single N adsorbate per surface cell on the (110) surface of CsCl-type IrAl, in-plane cell area 101 Å² | DFT-r2SCAN (remark: not checked against measurements; a wider cell would probably scatter more) | fraction of reflected electrons with conserved in-plane wavevector: 0.92 | R_inter (fraction of electrons reflected into another band): 0.06
bare Ru(0001) surface versus a methylated amorphous SiO2 surface used to model SiOCH, with 2.8 Si-CH3 and 1.4 OH per nm², initial uptake of tricarbonyl(trimethylenemethane)ruthenium after the inhibitor iodoethane (100 Pa; a layer with a one-molecule gap in each cell wherever it stays), p_precursor = 10 Pa | transition-state theory on rev-vdW-DF2//r²SCAN+rVV10 (no better than guessing on published processes) (remark: this method missed its lab check on sticking probabilities; first steps on ideal surfaces, not a film's selectivity; one patch of a glass that a learned potential made; the slab may have a lower form; this approach missed its lab check on selectivity; uptake on Ru(0001) may be too high; uptake on SiOCH may be too low) | decadic logarithm of the uptake rate ratio r(Ru(0001))/r(SiOCH) at 150 °C: 11.3
a-TiO2 with a surface OH coverage of 4.1 per nm², reaction O-H* + MoO2Cl2 → O-MoO2Cl* + HCl at a full inhibitor layer of (dimethylamino)trimethylsilane (bound by SiMe3(NMe2) + H* → SiC3H9* + C2H7N; 3.4 per nm²), less one molecule per cell,, 1.46 nm² surface unit cell | HSE06-D3(BJ)//r²SCAN+rVV10 (remark: not checked against measurements; one patch of a glass that a learned potential made) | ΔE‡ relative to the separated reactants: -0.29 eV | E_TS − E_IS, with the adsorbed state as initial state (IS): 0.67 eV | change in transition-state energy due to the inhibitor (inhibited − uninhibited, most favorable site on each): 0.77 eV | reaction energy to the adsorbed products, relative to the separated reactants: -0.73 eV | overall energy change of reaction from isolated reactants to isolated products: -0.51 eV
amorphous 1:4:1 indium-gallium-zinc oxide, O atom (neighbours Ga at 1.82 Å (which has 4 O), Ga at 1.94 Å (5 O), Ga at 1.95 Å (4 O); 4.22 Å from the defect) at an O vacancy holding one H (charge 0; as H on metal; the missing O was bonded to 1 In and 3 Ga; nearest metals Ga at 1.8 Å, Ga at 2.0 Å, Ga at 2.4 Å, In at 2.5 Å and Ga at 3.3 Å) | HSE06 on r²SCAN geometries (remark: not checked against measurements; a learned potential made the glass; this form is never the stable one in HSE06) | isotropic ¹⁷O hyperfine constant a_iso: -80.0 MHz | ¹⁷O hyperfine tensor eigenvalue closest to zero: -68.0 MHz | intermediate-magnitude ¹⁷O A-tensor principal component: -68.0 MHz | largest-magnitude principal value of the ¹⁷O hyperfine tensor: -104 MHz